Simulation summary

amorphous InGaZnO4 with 6.9 OH per nm², reaction O-ZrCl3* + H2O → O-ZrCl2(OH)* + HCl (co-reactant's ligand exchange; following O-H* + ZrCl4 → O-ZrCl3* + HCl; the grafted Zr is bonded to one O and one OH of the surface), 1.16 nm² cell by transition-state theory on RPBE//r2SCAN+rVV10 (remark: r2SCAN+rVV10 missed its lab check on barriers; a higher saddle may lie on the way; one patch of a glass that a learned potential made; other bonds change too; the products lie above the transition state; the reference surface relaxed to a lower form) => log₁₀ of the first-order rate constant for reaction from the adsorbed state, in s⁻¹, at 400 °C 7.2
cubic Li₂CuSn in F4̄3m, cubic, r2SCAN-relaxed structure by LAK + Boltzmann transport with a constant mean free path (remark: the same calculation in r2SCAN missed its lab check) => apparent charge-carrier density from the modulus of the mean Hall constant at 295 K 2.85 ×10²² cm⁻³, Hall mobility at 295 K divided by the mean free path in nm 1.96 cm² V⁻¹ s⁻¹
SiH₃(NiPr₂) adsorption on Si(100)-2×1 with a single Cl on each atom of every dimer, adsorbed as the whole molecule, 0.85 per square nanometre by r2SCAN+rVV10 => shortest nonbonded Si···Cl distance between adsorbate Si and surface Cl 3.59 angstrom, largest adsorption-induced change in Si-H bond length 0.011 angstrom
Si0.5Ge0.5(100)-(2×1), with one H on each dimer atom, recoil ejection of GeH from the surface, kick along the outward normal to the group GeH as a whole, which has 2 Ge-Ge and 1 Ge-Si bonds to the surface and whose Ge lies 1.45 Å below the highest atom, 1.22 nm² cell at 0 K, one trajectory after a recoil of 8.735 eV by r2SCAN molecular dynamics => ΔE_pot at 10.65 fs 0.80 eV, ΔE_pot at 22.46 fs 2.49 eV, ΔE_pot at 36.44 fs 4.23 eV, ΔE_pot at 52.53 fs 4.46 eV, ΔE_pot at 72.01 fs 5.12 eV, ΔE_pot at 93.03 fs 5.39 eV
aqueous cleavage of the Al-O bond of [Al(H2O)5-OH2]³⁺ by water, +3 explicit H2O, pure H2O, H2O exchange by ωB97M-V/SMD//B3LYP-D4 (remark: this method missed its lab check; continuum solvation is poor at so high a charge) => reactant-complex free energy at 25 °C, referenced to the free reactants -33.0 kJ mol⁻¹, G(TS) − ΣG(isolated reactants) for Al–O bond cleavage at 25 °C 25.8 kJ mol⁻¹, G(product complex) − G(separated reactants) at 25 °C -29.9 kJ mol⁻¹
HCN adsorbed on Rh(111) by detailed balance with unit sticking on RPBE//rev-vdW-DF2 (remark: the same calculation in rev-vdW-DF2 missed its lab check on binding energies) => log10(k_d/s⁻¹) for desorption at 200 °C 8.8, log10(k_d/s⁻¹) for desorption at 300 °C 10.2, log10(k_d/s⁻¹) for desorption at 400 °C 11.1
cubic iridium in Fm3̄m, cubic, [111] tensile test at a constant confining pressure of 4 GPa, other stresses relaxed, stress and strain measured from the hydrostatically compressed state by r²SCAN => transverse strain perpendicular to the loading direction and to [11̄0] at 1% tensile strain -0.2 %, transverse strain perpendicular to the loading direction and to [11̄0] at 2.5% tensile strain -0.5 %, transverse strain perpendicular to the loading direction and to [11̄0] at 5% tensile strain -0.9 %, transverse strain perpendicular to the loading direction and to [11̄0] at 7.5% tensile strain -1.2 %
gas-phase reaction MoOF4 + cyclo[CH2SiH2CH2SiH2] → MoO(CH2SiH2CH2SiH2F)F3, second reactant: a molecular model of a carbosilane ring of two Si; surface modeled: a low-k organosilicate by transition-state theory with Eckart tunneling on PBE0-D3(BJ)//ωB97X-D3(BJ) (ωB97X-V for some structures) (remark: not checked against measurements) => log10 rate constant (cm3 molecule-1 s-1, 100 °C, high-P limit) -27.4, log10 rate constant (cm3 molecule-1 s-1, 200 °C, high-P limit) -24.7, log10 rate constant (cm3 molecule-1 s-1, 300 °C, high-P limit) -22.8, log10 rate constant (cm3 molecule-1 s-1, 400 °C, high-P limit) -21.5